First-principles data

We ran rev-vdW-DF2 on Al(N(CH3)2)Cl2 adsorbed on Al/Ru-terminated RuAl(110) and found that its closest Al(ads)–Ru(surf) contact is 2.62 angstrom, its shortest aluminum-aluminum bond from adsorbate to surface is 2.70 angstrom, its closest Cl(ads)–Ru(surf) contact is 2.63 angstrom, its C–H bond length in the adsorbate is 1.18 angstrom, its Al–N bond length in the adsorbate is 1.87 angstrom and its C–N bond length in the adsorbate is 1.42 angstrom.